Simulation summary

At the r2SCAN+U level, CsSr2Cr2F11 (I4/mmm, No. 139) shows a modulus of the strontium nuclear quadrupole coupling e²Qq/h of 2.22 MHz, a highest Sr NQR frequency of 0.370 MHz, a principal EFG component V_zz at the Cr site of 0.92 ×10²¹ V/m², a η_Q(Cr) of 0.00, a modulus of the chromium nuclear quadrupole coupling e²Qq/h of 3.32 MHz and a highest Cr NQR frequency of 1.66 MHz. At the r2SCAN+rVV10 level, Ba3AsOCl (P2_1/m, No. 11) shows a modulus of the oxygen nuclear quadrupole coupling e²Qq/h of 1.06 MHz, a highest O NQR frequency of 0.287 MHz, a principal EFG component V_zz at the Cl site of -1.67 ×10²¹ V/m², a η_Q(Cl) of 0.89, a modulus of the chlorine nuclear quadrupole coupling e²Qq/h of 3.29 MHz and a highest Cl NQR frequency of 1.85 MHz. At the r2SCAN level, ScNiRhPd (Pmmm, No. 47) shows a modulus of the nickel nuclear quadrupole coupling e²Qq/h of 8.34 MHz, a highest Ni NQR frequency of 4.21 MHz, a principal EFG component V_zz at the Rh site of -6.69 ×10²¹ V/m², a η_Q(Rh) of 0.12, a principal EFG component V_zz at the Pd site of -7.49 ×10²¹ V/m² and a η_Q(Pd) of 0.47. According to r2SCAN+rVV10, Ho2GeI2 (R-3m, No. 166) has a modulus of the iodine nuclear quadrupole coupling e²Qq/h of 16.1 MHz and a highest I NQR frequency of 4.82 MHz. At the r2SCAN level, LaTi2Zn9 (R-3m, No. 166) shows a modulus of the titanium nuclear quadrupole coupling e²Qq/h of 1.00 MHz and a highest Ti NQR frequency of 0.215 MHz. According to r2SCAN, BaMgIn2Al (I-4m2) has a modulus of the magnesium nuclear quadrupole coupling e²Qq/h of 5.80 MHz, a highest Mg NQR frequency of 1.74 MHz, a principal EFG component V_zz at the In site of -3.12 ×10²¹ V/m², a η_Q(In) of 0.31, a modulus of the indium nuclear quadrupole coupling e²Qq/h of 58.2 MHz and a highest In NQR frequency of 9.63 MHz. At the r2SCAN level, GaTa2V2Se8 (Imm2, No. 44) shows a modulus of the tantalum nuclear quadrupole coupling e²Qq/h of 433 MHz, a highest Ta NQR frequency of 87.1 MHz, a principal EFG component V_zz at the V site of 2.24 ×10²¹ V/m², a η_Q(V) of 0.22, a modulus of the vanadium nuclear quadrupole coupling e²Qq/h of 2.82 MHz and a highest V NQR frequency of 0.601 MHz. At the r2SCAN level, V2RuRh (C2/m, No. 12) shows a modulus of the ruthenium nuclear quadrupole coupling e²Qq/h of 19.0 MHz, a highest Ru NQR frequency of 5.67 MHz, a principal EFG component V_zz at the Rh site of 1.47 ×10²¹ V/m² and a η_Q(Rh) of 0.62.